Simulation summary

When an O atom (neighbours Zn at 1.88 Å (which has 4 O), Zn at 1.93 Å (4 O), In at 2.01 Å (5 O); 2.99 Å from the defect) at an O vacancy holding one H (charge +1; as H on metal; the missing O was bonded to 2 In and 2 Zn; nearest metals In at 2.2 Å, Zn at 2.3 Å, Zn at 3.2 Å, In at 3.3 Å and Ga at 3.5 Å) in amorphous InGaZnO4 of low density (5.24 g/cm³) is calculated with LAK on r2SCAN geometries (remark: such values missed their lab check; a learned potential made the glass; includes a lasting rearrangement of the glass), the ¹⁷O quadrupole coupling C_Q (eQV_zz/h) is 5.16 MHz and the asymmetry η<sub>Q</sub> of the quadrupole coupling tensor is 0.35.

We ran LAK on r2SCAN geometries on an O atom (bonded to 3 In and 1 Zn; 3.83 Å from the defect) at interstitial H (charge +1; as a hydroxyl; nearest metals Zn at 2.2 Å, Zn at 2.3 Å, Zn at 2.4 Å, In at 2.8 Å and In at 2.9 Å) in amorphous phase of In-Ga-Zn-O with 5:1:6 cation stoichiometry (remark: such values missed their lab check; a learned potential made the glass) and found that its ¹⁷O quadrupole coupling C_Q (eQV_zz/h) is 1.82 MHz.